{"compound": "reaction MoH2Cp2* + H* → MoH2(Cp)* + CpH* on Mo/N-terminated β-Mo2N(001)", "method": "harmonic transition-state theory on rev-vdW-DF2", "remark": "this method missed its lab check on barriers; the saddle is only one stage's, and another may be higher; DFT didn't follow the whole path", "log10 of the forward rate constant in s⁻¹ (200 °C, per site at unit coverages)": -3.2, "log10 of the forward rate constant in s⁻¹ (300 °C, per site at unit coverages)": -0.3, "log10 of the forward rate constant in s⁻¹ (400 °C, per site at unit coverages)": 1.7, "log10 of the backward rate constant in s⁻¹ (300 °C, per site at unit coverages)": -2.8}
{"compound": "CH3CHCH2* → CH3CHCH* + H* on Mo(110)", "method": "optB88-vdW//rev-vdW-DF2", "remark": "not checked against measurements", "reaction energy (each species adsorbed separately) [eV]": -0.48}
{"compound": "SiH/Ru(10-11)", "method": "rev-vdW-DF2", "shortest bond from adsorbate Si to surface Ru [Å]": 2.44, "Si-H bond length within the adsorbate [Å]": 1.50}
{"compound": "single Cu atom on free-standing ML 1T-HfSe2 with a top-bottom Se vacancy pair at the shortest possible separation", "system": "adatom at its adsorption site, supercell with 46 sheet atoms", "method": "HSE06+rVV10 on r²SCAN+rVV10 geometries", "highest filled level relative to the vacuum (on the atom's side) [eV]": -4.92, "lowest empty level relative to the vacuum (on the atom's side) [eV]": -4.67}
{"compound": "an antiparallel bilayer of PtS2 sliding from AbC AcB to AbC BaC stacking", "system": "at -4% biaxial strain, sites lettered from the bottom, anions in capitals", "method": "optB86b-vdW", "remark": "the same calculation in r2SCAN+rVV10 missed its lab check; sensitive to the choice of valence shells", "width of a shear domain wall (Frenkel-Kontorova model) [nm]": 3.12}
{"compound": "(Ca, Ta) co-doped rutile TiO2 with 1 Ca and 2 Ta on Ti sites in 8 formula units", "system": "space group Cm, lowest-energy configuration sampled, fully relaxed at zero pressure", "method": "r²SCAN+rVV10", "remark": "not checked against measurements", "share of O in the valence band edge": 0.99, "share of Ti in the conduction band edge": 0.88, "share of Ta in the conduction band edge": 0.07, "share of O in the conduction band edge": 0.05}
{"compound": "Sc/Nb-substituted SrHfO3 in the perovskite structure (1 Hf-site Sc and 1 Hf-site Nb per 8 f.u.)", "system": "lowest-energy configuration in the search, zero-stress geometry, symmetry P-1", "method": "DD-PBE0 on r²SCAN+rVV10 geometries", "remark": "not checked against measurements", "calculated band gap [eV]": 5.07}
{"compound": "gas-phase reaction MoOBr2 → MoOBr + Br", "method": "ωB97M-V//PBE0-D3(BJ)", "remark": "not checked against measurements", "reaction enthalpy at 298 K [kJ/mol]": 360.4}
{"compound": "N dangling bond (backed by three Ga) with added H near the interface of Si3N4 on the polar faces of Al0.25Ga0.75N", "system": "1.0 Å deep in Al0.25Ga0.75N, interface 2, N-face (000-1) Al0.25Ga0.75N/Si3N4", "method": "DFT-r2SCAN", "remark": "one site in one model; a lower structure may be missing; not checked against measurements", "binding energy (positive if bound) relative to interstitial H 5.8 Å into the Al0.25Ga0.75N (Fermi level at the VBM of Al0.25Ga0.75N) [eV]": 1.16, "binding energy (positive if bound) relative to interstitial H 5.8 Å into the Al0.25Ga0.75N (Fermi level at mid-gap of Al0.25Ga0.75N) [eV]": 2.29, "binding energy (positive if bound) relative to interstitial H 5.8 Å into the Al0.25Ga0.75N (Fermi level at the CBM of Al0.25Ga0.75N) [eV]": 1.77}
{"compound": "ZrO2, o-phase, Pbca, antipolar", "system": "+3% biaxial strain relative to the polar phase's (111) plane, lowest-energy orientation for this phase", "method": "DFT (LDA)", "remark": "not checked against measurements", "energy relative to the polar Pca21 film [meV per formula unit]": 2.3}
{"compound": "an N vacancy near the interface of SiO2 on Si3N4", "system": "2.4 Å into the amorphous Si3N4 from interface 2, at a site bonded to 3 Si, Fermi level at the VBM of amorphous Si3N4, against N2 molecules", "method": "DFT-r2SCAN", "remark": "one site in one model; not checked against measurements", "formation energy (charge +1) [eV]": 3.52, "formation energy (charge 0) [eV]": 5.15, "formation energy (charge -1) [eV]": 7.27}
{"compound": "180° domain wall on (010) in polar orthorhombic (Pca21) Hf0.500Zr0.500O2", "system": "wall type with switched tetragonal distortion and zero relative shift of the polar layers, equivalent locally to Pbca, one random distribution of the cations, 168 sites in the model", "method": "HSE06 on r²SCAN+rVV10 geometries", "remark": "not checked against measurements", "wall energy [mJ/m²]": -3, "mean barrier for the wall to move one step, held flat (with oxygen staying in its cation tetrahedron) [mJ/m²]": 523}
{"compound": "bare (001) face of TiSi2 in the C54 structure (Strukturbericht notation)", "system": "tetrakis(dimethylamido)hafnium adsorbed on a full inhibitor layer of pyridine (bound by pyridine → C5H4N* + H*; 3.8 per nm²), less one molecule per cell,, surface cell area 1.57 nm², p = 10 Pa", "method": "transition-state theory on optB88-vdW//r²SCAN+rVV10", "remark": "not checked against measurements; the slab has a lower form; with estimated vibrations", "log10 of the equilibrium fractional coverage by the intact molecule, ignoring reactions (250 °C)": -4.9}
{"compound": "Ti5Si3", "space_group": "P63/mcm", "system": "molybdenum diffusing interstitially", "method": "RPBE on r²SCAN geometries", "remark": "not checked against measurements; a lower, disordered structure isn't counted", "energy of the true interstitial above the lowest form, where it takes a host atom's site [eV]": 0.23}
{"compound": "diamond cubic Si", "space_group": "Fd-3m", "system": "interstitial Mo, neutral, 1e20 defects/cm³, 300 K, relaxation-time approximation", "method": "PBEsol (partly with r²SCAN force constants) + T-matrix and Boltzmann transport", "remark": "the same calculation in r2SCAN missed its lab check; from a small supercell, whose images affect the defect strongly", "phonon frequency (below which 50% of the heat is carried) [THz]": 1.3, "phonon mean free path (below which 50% of the heat is carried) [nm]": 1400}
{"compound": "bare cubic TaN(100), distorted", "system": "MoO2Cl2 adsorbed, 1.54 nm² cell, gas at 10 Pa", "method": "transition-state theory on r²SCAN+rVV10", "remark": "not checked against measurements; the ideal slab's distortion is peculiar to this cell", "log10 of the equilibrium fractional coverage by the intact molecule, ignoring reactions (250 °C)": 0.0}
{"compound": "the aqueous reaction H2O2 + Zn(OH)(OGa(OH)2(H2O))(H2O)2 → Zn(OH)(OOH)(H2O)2 + Ga(OH)3(H2O)", "system": "undissociated molecules at 1 mol/L in pure water, no explicit solvent", "method": "LC-ωPBE-D3(BJ)/SMD//B3LYP-D4", "remark": "checked against only a few measurements", "Gibbs energy of reaction at 25 °C [kJ/mol]": 73.0}
{"compound": "amorphous SiO2 with 4.1 OH per nm²", "system": "reaction O-H* + Mo(NtBu)2(NMe2)2 → O-Mo(NtBu)2(NMe2)* + HNMe2 (Mo(NtBu)2(NMe2)2 = bis(tert-butylimido)bis(dimethylamido)molybdenum) at a full inhibitor layer of butylphosphonic acid (bound by BuPO3H2 + OH* → PC4H10O3* + H2O; 3.4 per nm²), 1.45 nm² cell", "method": "optB88-vdW//r²SCAN+rVV10", "remark": "not checked against measurements; from a constrained structure, not a true saddle; one patch of a glass that a learned potential made; the slab has a lower form", "transition-state energy (relative to the separated reactants) [eV]": 3.66, "activation barrier (from the adsorbed state) [eV]": 5.01}
{"compound": "gas-phase reaction SiBr4 + HCl → SiBr3Cl + HBr", "method": "PBE0-D3(BJ)//ωB97X-D3(BJ)", "reaction enthalpy at 298 K [kJ/mol]": -4.0}
{"compound": "W/S/W sandwich with bcc (110) leads and an S coverage of 12.3 atoms/nm²", "system": "bottom-up layer sequence, 0° between close-packed rows", "method": "DFT-r2SCAN", "remark": "an idealized interface", "mean Bader charge of the interlayer's S atoms [e]": -0.83, "shortest S-W distance [Å]": 2.38}
{"compound": "N on O's site in amorphous Ga-Zn oxide (Ga:Zn = 1:5)", "system": "at an O site originally bonded to Ga at 1.82 Å, Zn at 1.96 Å, Zn at 2.02 Å, Zn at 2.38 Å", "method": "DFT-HSE06", "remark": "a learned potential made the glass; not checked against measurements, and a related check on crystals missed; a single hole may be bound too weakly; one site in one model", "transition level below conduction band (+1/0) [eV]": 1.32, "transition level below conduction band (0/-1) [eV]": 1.04, "transition level above valence band (+1/0) [eV]": 1.16, "transition level above valence band (0/-1) [eV]": 1.43}
{"compound": "amorphous InGaZnO4 with 6.9×10¹⁴ OH/cm²", "system": "reaction O-GaEt2* + H2O → O-GaEt(OH)* + C2H6 (co-reactant's ligand exchange; following O-H* + GaEt3 → O-GaEt2* + C2H6; the grafted Ga is bonded to two O of the surface), periodic surface cell, 1.16 nm²", "method": "transition-state theory on r²SCAN+rVV10", "remark": "this method missed its lab check on barriers; a lower path may exist; one patch of a glass that a learned potential made", "log10 of the rate of crossing the barrier in s⁻¹ (from the gas at 1 Torr, per free site, 200 °C)": -2.0, "log10 of the rate of crossing the barrier in s⁻¹ (from the gas at 1 Torr, per free site, 300 °C)": -1.4, "log10 of the rate of crossing the barrier in s⁻¹ (from the gas at 1 Torr, per free site, 400 °C)": -0.9}
{"compound": "single gas-phase pair of neutral Cu and Rb atoms", "system": "classical trajectories on the repulsive branch of the lowest potential curve found, at the stated c.m. energy", "method": "scalar-relativistic MP2", "remark": "not checked against measurements", "momentum-transfer cross section (at 100 eV) [Å²]": 3.81, "momentum-transfer cross section (at 300 eV) [Å²]": 2.39, "momentum-transfer cross section (at 1000 eV) [Å²]": 1.36, "momentum-transfer cross section (at 3000 eV) [Å²]": 0.707}
{"compound": "gas-phase dissociative ionization e⁻ + SiPhF3 → SiF3⁺ + Ph + 2 e⁻", "method": "PBE0-D3(BJ)//ωB97X-D3(BJ)", "remark": "not checked against measurements", "thermochemical threshold energy at 0 K [eV]": 13.77}